Simulation summary

Q: What does r²SCAN give for a (111)-oriented Pt2AgCd surface (I4/mmm)?
A: The E_surf is 1.32 J/m^2.

Q: What does r²SCAN+rVV10 give for a (311)-oriented germanium diselenide surface (Fdd2)?
A: The E_surf is 0.37 J/m^2.

Q: What does r²SCAN give for a (121)-oriented SrGd2ThAs4 surface (P2/c)?
A: The E_surf is 0.67 J/m^2.

Q: What does r²SCAN give for a (001)-oriented MgNbB4 surface (Pmmm)?
A: The E_surf is 3.11 J/m^2.

Q: What does r²SCAN give for a (0001)-oriented TiAl2B6 surface (P6/mmm)?
A: The E_surf is 1.13 J/m^2.

Task: estimate the r²SCAN+rVV10 result for a (0001)-oriented 2H-tantalum ditelluride surface (P63/mmc).
Answer: E_surf 0.18 J/m^2

Task: estimate the r²SCAN+rVV10 result for the (010) surface of Cs4Te3S3 (P21).
Answer: E_surf 0.24 J/m^2

Task: estimate the r²SCAN result for a (0001)-oriented Sr2Pb3Si3O11 surface (P-6).
Answer: E_surf 0.63 J/m^2

Q: What does r²SCAN give for a (105)-oriented CaCo4 surface (I4/mmm)?
A: The E_surf is 1.65 J/m^2.

Task: estimate the r²SCAN result for a (111)-oriented HfPtZn2 surface (Fm-3m).
Answer: E_surf 1.76 J/m^2

Task: estimate the r²SCAN result for a (01-15)-oriented Pd3Pb2S2 surface (R-3m).
Answer: E_surf 0.59 J/m^2

Q: What does r²SCAN give for a (31-2)-oriented MnBeB3 surface (Cm) (without spin polarization)?
A: The E_surf is 2.77 J/m^2.